{"formula": "Hf2S3Se", "sg": "Pm", "case": "-2.25% biaxial strain in the (100) plane", "xc": "HSE06+D3", "a-axis lattice constant [Å]": 6.167, "b lattice parameter [Å]": 3.564, "cell length c [Å]": 6.167, "mass per unit volume [g/cm³]": 6.519, "average distance from each atom to its closest neighbor [Å]": 2.532, "distance from hafnium to the closest atom in its first coordination shell [Å]": 2.508}
{"formula": "ScRh3B2", "sg": "P6/mmm", "xc": "r²SCAN", "a-axis lattice constant [Å]": 5.344, "cell length c [Å]": 3.044, "mass per unit volume [g/cm³]": 8.277, "average distance from each atom to its closest neighbor [Å]": 2.313, "distance from rhodium to the closest atom in its first coordination shell [Å]": 2.167, "distance from Rh to its farthest first-shell neighbor [Å]": 2.167}
{"formula": "ScGa2AlN4", "sg": "P-4m2", "xc": "r²SCAN", "a-axis lattice constant [Å]": 3.230, "cell length c [Å]": 9.125, "mass per unit volume [g/cm³]": 4.663, "average distance from each atom to its closest neighbor [Å]": 1.958, "distance from nitrogen to the closest atom in its first coordination shell [Å]": 1.906, "distance from N to its farthest first-shell neighbor [Å]": 2.072}
{"formula": "rhombohedral BaSrPdGa", "sg": "R3m, No. 160", "case": "at 4 GPa", "xc": "r²SCAN", "a-axis lattice constant [Å]": 4.377, "cell length c [Å]": 22.53, "mass per unit volume [g/cm³]": 5.344, "average distance from each atom to its closest neighbor [Å]": 2.887, "distance from gallium to the closest atom in its first coordination shell [Å]": 2.527, "distance from Ga to its farthest first-shell neighbor [Å]": 2.527}
{"formula": "TiRuIrSn", "sg": "I-4m2", "xc": "GGA-PBEsol", "a-axis lattice constant [Å]": 4.198, "cell length c [Å]": 6.970, "mass per unit volume [g/cm³]": 12.43, "average distance from each atom to its closest neighbor [Å]": 2.728}
{"formula": "Al3InS6", "sg": "Cm", "case": "+1% biaxial strain in the (001) plane", "xc": "r²SCAN", "a-axis lattice constant [Å]": 12.70, "b lattice parameter [Å]": 6.840, "cell length c [Å]": 7.006, "mass per unit volume [g/cm³]": 2.475, "average distance from each atom to its closest neighbor [Å]": 2.260, "distance from aluminum to the closest atom in its first coordination shell [Å]": 2.206}
{"formula": "tetragonal ordered In0.5Ga0.5N", "sg": "P-4m2, No. 115", "case": "at 5 GPa", "xc": "r²SCAN", "a-axis lattice constant [Å]": 3.312, "cell length c [Å]": 4.755, "mass per unit volume [g/cm³]": 6.766, "average distance from each atom to its closest neighbor [Å]": 2.000, "distance from nitrogen to the closest atom in its first coordination shell [Å]": 1.958, "distance from N to its farthest first-shell neighbor [Å]": 2.126}
{"formula": "orthorhombic Ir2PtCu2Al3", "sg": "Cmm2, No. 35", "xc": "GGA-PBEsol", "a-axis lattice constant [Å]": 5.487, "b lattice parameter [Å]": 7.167, "cell length c [Å]": 5.474, "mass per unit volume [g/cm³]": 12.15, "average distance from each atom to its closest neighbor [Å]": 2.547}
{"formula": "Hf4GaC2Se", "sg": "P-6m2", "xc": "r²SCAN", "a-axis lattice constant [Å]": 3.356, "cell length c [Å]": 13.15, "mass per unit volume [g/cm³]": 11.47, "average distance from each atom to its closest neighbor [Å]": 2.424}
{"formula": "rhombohedral Ge3Sn6C", "sg": "R3m, No. 160", "case": "at 1.5 GPa", "xc": "r²SCAN", "a-axis lattice constant [Å]": 4.209, "cell length c [Å]": 52.39, "mass per unit volume [g/cm³]": 5.839, "average distance from each atom to its closest neighbor [Å]": 2.487, "distance from carbon to the closest atom in its first coordination shell [Å]": 2.177, "distance from C to its farthest first-shell neighbor [Å]": 2.177}
{"formula": "Ag2SiS3", "sg": "Cc", "case": "at 4 GPa", "xc": "GGA-PBEsol", "a-axis lattice constant [Å]": 6.286, "b lattice parameter [Å]": 11.98, "cell length c [Å]": 6.310, "mass per unit volume [g/cm³]": 4.887, "average distance from each atom to its closest neighbor [Å]": 2.207, "distance from sulfur to the closest atom in its first coordination shell [Å]": 2.067, "experiment": "Ag2SiS3 (monoclinic, P21/c) at ambient pressure: density = 4.3988 g/cm³ (calculated from X-ray cell)"}
{"formula": "HfCoNiSi2", "sg": "I-4m2", "xc": "r²SCAN", "a-axis lattice constant [Å]": 3.734, "cell length c [Å]": 9.558, "mass per unit volume [g/cm³]": 8.778, "average distance from each atom to its closest neighbor [Å]": 2.366}
{"formula": "orthorhombic Cd3ZnTe3S", "sg": "Pmm2, No. 25", "case": "-2% uniaxial strain along [001]", "xc": "HSE", "a-axis lattice constant [Å]": 4.444, "b lattice parameter [Å]": 9.065, "cell length c [Å]": 6.111, "mass per unit volume [g/cm³]": 5.514, "average distance from each atom to its closest neighbor [Å]": 2.629, "distance from sulfur to the closest atom in its first coordination shell [Å]": 2.504}
{"formula": "monoclinic ordered Hf0.75Zr0.25O2", "sg": "C2/m, No. 12", "xc": "r²SCAN", "a-axis lattice constant [Å]": 9.691, "b lattice parameter [Å]": 6.459, "cell length c [Å]": 4.845, "mass per unit volume [g/cm³]": 8.264, "average distance from each atom to its closest neighbor [Å]": 2.089, "cell angle beta (conventional cell) [degrees]": 90.07}
{"formula": "tetragonal CaWO4", "sg": "I41/a, No. 88", "case": "at 12 GPa", "xc": "HSE", "a-axis lattice constant [Å]": 5.089, "cell length c [Å]": 10.84, "mass per unit volume [g/cm³]": 6.813, "average distance from each atom to its closest neighbor [Å]": 1.869, "distance from oxygen to the closest atom in its first coordination shell [Å]": 1.774, "distance from O to its farthest first-shell neighbor [Å]": 1.774, "experiment": "CaWO4 (scheelite, I41/a) at ambient pressure: a = 5.24, c = 11.38 Å; CaWO4 (tetragonal, I41/a) at ambient pressure: density = 6.12 g/cm³ (293 K, X-ray density)"}
{"formula": "tetragonal ordered Sn0.5Ge0.5O", "sg": "P4/nmm, No. 129", "xc": "r2SCAN+rVV10", "a-axis lattice constant [Å]": 3.677, "cell length c [Å]": 9.096, "mass per unit volume [g/cm³]": 6.030, "average distance from each atom to its closest neighbor [Å]": 2.136, "distance from tin to the closest atom in its first coordination shell [Å]": 2.189, "distance from Sn to its farthest first-shell neighbor [Å]": 2.189}